Computed values

## Sn₂Rh in #140, Li_{Sn} center, site fraction 1/16
HSE results
remark: doubtful: it includes the strain energy of another functional's geometry
substitution energy: -0.1 eV

## chalcopyrite ZnGeSb₂, Te_{Sb} center, site fraction 1/16
HSE results
substitution energy: 0.4 eV

## Zn₃CdSe₂Te₂ in #38, As_{Te} center (next to 2 Cd and 2 Zn), site fraction 1/8
PET-OMat-S (machine-learned potential) results
substitution energy: 0.9 eV

## Co₈NbTa₂Ti in #8, Zr_{Ta} center (next to 12 Co, 3 Ta and 1 Ti), site fraction 1/6
GGA-PBEsol results
remark: doubtful: it relaxed to a cell whose proportions differ from the given one's by over 8%
substitution energy: -0.2 eV

## Ga₇Te₁₀ in #155, I_{Te} center (site 1 of 5), site fraction 1/20
GGA-PBEsol results
substitution energy: 0.4 eV

## BiSb₂Te₃ in #164, N_{Te} center (next to 3 Sb), site fraction 1/18
r²SCAN+D3(BJ) results
remark: doubtful
substitution energy: 2.3 eV

## thortveitite-type In₂Si₂O₇, Pd_{In} center, site fraction 1/6
HSE results
remark: doubtful: it includes the strain energy of another functional's geometry
substitution energy: 4.6 eV

## Nb6PtAg in Pm-3, Au substituting for Pt, 1 in 4
AM05 results
remark: doubtful: it includes the strain energy of another functional's geometry
substitution energy: 1.2 eV

## Pt₂IrBa₆ in #148, Ca_{Ba} center, site fraction 1/24
vdW-DF-C09 results
remark: doubtful: it includes the strain energy of another functional's geometry
substitution energy: -0.1 eV

## BiInAg₄ in #216, Al_{In} center, site fraction 1/4
MS0 results
substitution energy: 0.4 eV

## InGa3P3Sb in Pm, Si substituting for In, 1 in 4
GGA-PBEsol results
remark: doubtful
substitution energy: 0.3 eV

## Nb5Si3 in P63/mcm, Rh substituting for Nb (8-fold site), 1 in 20
PET-OMat-S (machine-learned potential) results
substitution energy: 0.0 eV